DFT results

Calculations on CaPd3B [P4mm] with optPBE-vdW yield a ΔEf of -0.57 eV/atom.
With RPA@PBEsol, we obtain for ZrTaFe2 [P4/mmm] (remark: doubtful: it includes the strain energy of another functional's geometry) a ΔEf of -0.14 eV/atom.
With DFT-PBEsol, we obtain for In4P3N [Cm] a ΔEf of -0.05 eV/atom.
With DFT-r2SCAN, we obtain for CsNaTiO3 [Cmcm] a ΔEf of -2.65 eV/atom.
With DFT-r2SCAN, we obtain for Cs2AsOF5 [I4mm] a ΔEf of -2.56 eV/atom.
Calculations on Sr2CaZr3N6 [C2/m] with MS2 (remark: doubtful: it includes the strain energy of another functional's geometry) yield a ΔEf of -1.49 eV/atom.
With PET-OMAD-S (machine-learned potential), we obtain for ZnAl2SnP4 [I-42m] a ΔEf of -0.37 eV/atom.
With RPA@r2SCAN, we obtain for VMo4 [R-3m] a ΔEf of -0.11 eV/atom.
Calculations on ordered Ta1.5Nb0.5VC3 [P4mm] with PET-OMat-S (machine-learned potential) yield a ΔEf of -0.53 eV/atom.
Calculations on Pt2CuAl [P4/mmm] with DFT-r2SCAN yield a ΔEf of -0.75 eV/atom.
Calculations on Ba4Cu [Pm-3m] with vdW-DF-C09 yield a ΔEf of 0.21 eV/atom.
Calculations on Pt2PdAu3 [P-3m1] with DFT-PBEsol yield a ΔEf of -0.02 eV/atom.
Calculations on cotunnite hafnium oxide [Pnma] with MACE-MPA-0 (machine-learned potential) yield a ΔEf of -3.60 eV/atom. In experiments on HfO2 (phase not stated), the formation enthalpy is -1110 kJ/mol, or -3.85 eV/atom.
Calculations on ordered Cd0.2Zn0.8Se0.4Te0.6 [R3m] with rev-vdW-DF2 (remark: doubtful: it includes the strain energy of another functional's geometry) yield a ΔEf of -0.49 eV/atom.
With DFT-HSE06, we obtain for ordered Mg0.25Cd0.5Hg0.25O [R3m] (remark: doubtful: it includes the strain energy of another functional's geometry) a ΔEf of -1.17 eV/atom.
Calculations on YPt5Te [P4/mmm] with DFT-r2SCAN yield a ΔEf of -0.65 eV/atom.
With PET-OMAD-S (machine-learned potential), we obtain for SrMgAg [P4/nmm] a ΔEf of -0.22 eV/atom.
With RPA@r2SCAN, we obtain for MoAu [P21/m] a ΔEf of 0.20 eV/atom.
Calculations on Ga7AlAs7Bi [R3m] with DFT-r2SCAN yield a ΔEf of -0.39 eV/atom.
Calculations on Hf6ZrTiPd4 [I4mm] with vdW-DF-cx (remark: doubtful: it includes the strain energy of another functional's geometry) yield a ΔEf of -0.50 eV/atom.
Calculations on Ca6SeTe3S2 [C2] with DFT (LDA) (remark: doubtful: it includes the strain energy of another functional's geometry) yield a ΔEf of -2.03 eV/atom.
Calculations on Zr3C2 [C2/m] with PET-MAD-S 1.6 (machine-learned potential) yield a ΔEf of -0.91 eV/atom.
Calculations on Na2ScInI6 [R3] with DFT-PBEsol yield a ΔEf of -1.25 eV/atom.
Calculations on InAl2SbAs2 [Immm] with RPA@r2SCAN (remark: doubtful: it includes the strain energy of another functional's geometry) yield a ΔEf of -0.13 eV/atom.